Task: estimate the PBEsol+D3(BJ) result for RbLiBr2 (space group Immm).
Answer: calculated direct band gap 4.098 eV

Q: What does HISS give for ordered W₀.₇₅Mo₀.₂₅N (010) (space group #31) (thickness t = 11.4 Å)?
A: The density of states within about 0.2 eV of the Fermi energy is 0.339 states/eV per atom.